DFT results

Within DFT (PBEsol), Zn replacing Al (ZnAl) (site 2 of 4) in TiCo2Ni3Al4 [P4mm, no. 99] (5% Zn doping) is found to have a near-Fermi-level density of states (DOS, window half-width ≈ 0.4 eV) of 0.653 states/eV per atom, a spin polarization near the Fermi level of 3.25 %, a total magnetic moment per cell of 1.733 μ_B and a maximum local spin moment of 0.219 μ_B.
A neutral Ag vacancy (site 4 of 4) in Ag7In3 [P-1] (30-atom cell) was studied in HSE06 hybrid DFT, where its near-Fermi-level density of states (DOS, window half-width ≈ 0.4 eV) equals 0.258 states/eV per atom.
Sc6Zn4CdSi [Cmmm, no. 65] was studied in HSE06 hybrid DFT, where its near-Fermi-level density of states (DOS, window half-width ≈ 0.4 eV) equals 0.490 states/eV per atom and its E_mix (ref. Sc6Zn5Si and Sc6Cd5Si, both Cmmm) equals 8.481 meV atom⁻¹.
A neutral Al vacancy defect (VAl) (3-fold site) in NiAg2Al3 [P-6m2, no. 187] (periodic cell with 24 atoms) was studied in rSCAN, where its near-Fermi-level density of states (DOS, window half-width ≈ 0.4 eV) equals 0.334 states/eV per atom.
Vanadium replacing Ta (site 2 of 2) in Ta4GaGeC2 [P-6m2, no. 187] (substituted fraction x = 1/16) was studied in DFT (PBEsol), where its near-Fermi-level density of states (DOS, window half-width ≈ 0.4 eV) equals 0.412 states/eV per atom.
Within MS-PBEl, a neutral Y vacancy defect (VY) (8-fold site) in CaMg5Y4 [P4/mmm, no. 123] (periodic cell with 40 atoms) is found to have a near-Fermi-level density of states (DOS, window half-width ≈ 0.4 eV) of 0.957 states/eV per atom.
A neutral Si vacancy defect (VSi) in a sheet of Ti2SiAsTe2 (periodic cell with 24 atoms) was studied in BEEF-vdW, where its near-Fermi-level density of states (DOS, window half-width ≈ 0.4 eV) equals 0.518 states/eV per atom.
Within DFT-LDA, ZrTi3N4 [Pmmm, no. 47] is found to have a near-Fermi-level density of states (DOS, window half-width ≈ 0.4 eV) of 0.416 states/eV per atom.